Calculated properties

* NbWMo2Se8 [Pmm2]: GFN1-xTB (tight binding) density of states within about 0.4 eV of the Fermi level 0.375 states/eV per atom, shear modulus (Hill average) 25.57 GPa, Young's modulus (Hill average) 65.47 GPa, Poisson's ratio (Hill average) 0.280
* BiGaTe3 [#36]: HSE06+D3(BJ) lowest optical phonon at the zone centre (negative if imaginary) 18.66 cm⁻¹
* La5Si2O12 [#12]: WC density of states within about 0.4 eV of the Fermi level 0.548 states/eV per atom
* Ag3C3N3TeS2 [#8]: DFT-PBEsol (remark: doubtful: it relaxed to a cell whose proportions differ from the given one's by over 8%) volume 24 Å³/atom